* the reaction MoOCl4(g) + 4 SiH2I2(g) → MoSi2(s) + SiCl4(g) + SiI2(g) + H2O(g) + 6 HI(g): ωB97M-V with measured sublimation enthalpies and rev-vdW-DF2's formation energy of the solid (remark: this method missed its lab check) heat of reaction at 298 K (ΔH) -0.97 eV
* reaction MoCp(CO)2(NO)(g) + 29/10 CH3OH(g) → Mo(s) + 4/5 CpH(g) + 59/10 HCHO(g) + 1/2 N2(g): ωB97M-V with measured sublimation enthalpies (remark: this method missed its lab check) heat of reaction at 298 K (ΔH) 2.05 eV
* reaction Ir(EtCp)(chd)(g) + 7 NH3(g) → Ir(s) + C6H6(g) + 7 HCN(g) + 25/2 H2(g), chd: 1,3-cyclohexadiene: ωB97M(2) with measured sublimation enthalpies (remark: the same calculation in ωB97M-V missed its lab check) heat of reaction at 298 K (ΔH) 12.90 eV
* reaction Ni(Me-amd)2(g) + SiH4(g) → Ni(s) + [CH3][N]1[SiH]2[N]([CH3])[C]12[CH3](g) + C2H6(g) + 2 CH2NH(g), Me-amd: N,N'-dimethylacetamidinate: ωB97M(2) with measured sublimation enthalpies (remark: the same calculation in ωB97M-V missed its lab check) heat of reaction at 298 K (ΔH) 1.12 eV